{"formula": "Nb2Te", "sg": "P4/nmm", "xc": "r²SCAN", "formation enthalpy [eV atom⁻¹]": -0.34}
{"formula": "KPt2Se3", "sg": "R-3m", "xc": "r²SCAN", "formation enthalpy [eV atom⁻¹]": -0.75}
{"formula": "NaSr3", "sg": "Pm-3m", "xc": "r²SCAN", "formation enthalpy [eV atom⁻¹]": 0.05}
{"formula": "KAg2As2", "sg": "I4/mmm", "xc": "r²SCAN", "formation enthalpy [eV atom⁻¹]": -0.25}
{"formula": "MgCrF6", "sg": "R-3", "xc": "r2SCAN+U", "formation enthalpy [eV atom⁻¹]": -3.11}
{"formula": "Al2CS", "sg": "I-42d", "xc": "optB86b-vdW", "formation enthalpy [eV atom⁻¹]": -0.66}
{"formula": "ErIrGe2", "sg": "Immm", "xc": "r²SCAN", "formation enthalpy [eV atom⁻¹]": -0.86}
{"formula": "V7(PO4)6", "sg": "P-1", "xc": "r²SCAN", "formation enthalpy [eV atom⁻¹]": -2.50}
{"formula": "NaErTi2O6", "sg": "Pmn21", "xc": "r2SCAN+rVV10", "formation enthalpy [eV atom⁻¹]": -3.40}
{"formula": "Ga2SiO5", "sg": "P-1", "xc": "r²SCAN", "formation enthalpy [eV atom⁻¹]": -2.41}
{"formula": "Gd3CuO6", "sg": "P-1", "xc": "r2SCAN+U", "formation enthalpy [eV atom⁻¹]": -3.02}
{"formula": "La3Re2O10", "sg": "C2/m", "xc": "r²SCAN", "formation enthalpy [eV atom⁻¹]": -2.87}
{"formula": "Sc5Ni2Al3", "sg": "Cmcm", "xc": "r²SCAN", "formation enthalpy [eV atom⁻¹]": -0.44}
{"formula": "Ag5Au4Zn2", "sg": "P2/m", "xc": "r²SCAN", "formation enthalpy [eV atom⁻¹]": -0.10}
{"formula": "olivine iron silicon sulfide", "xc": "r²SCAN", "formation enthalpy [eV atom⁻¹]": -0.60}
{"formula": "B3 beryllium telluride", "xc": "r2SCANh", "formation enthalpy [eV atom⁻¹]": -0.50}